Calculated properties

A surface Hf atom (bonded to 6 O, and to F of the adsorbate; 1.4 Å below the adsorbate-free surface's top heavy atom; one of 2 alike) beside reacted WF6 (split into F5W (on Hf and O) and F (on Hf)) on bare monoclinic HfO2(-111) (coverage 0.76 per nm²) was studied in PBEsol ΔSCF on r2SCAN+rVV10 geometries (remark: its lab check passed, but had no case like this; its calibration, in a metal, may not carry over; other products may be lower; less sure for a transition metal in a compound), where its core-level Hf 4f7/2 binding energy (from the vacuum level of the adsorbate-free surface, calibrated to one measured line) equals 21.35 eV.